Computed values

PBEsol (partly with r2SCAN force constants) + T-matrix and Boltzmann transport predicts that Cu on C's site in 4H-SiC (P63mc) (4H polytype, quasi-cubic (k) C site, charge +3, Cu relaxed off the site, no free-carrier scattering, 1e20 defects/cm³) (remark: the same calculation in r2SCAN missed its lab check on dopants that give free carriers; the defect's scattering is probably a little low; may not be converged in the phonon mesh; from a small supercell, whose images affect the defect strongly) has a κ<sub>L</sub> (⊥ c, 300 K) of 138 W/mK and a lattice contribution to the thermal conductivity in the c direction at 300 K of 126 W/mK.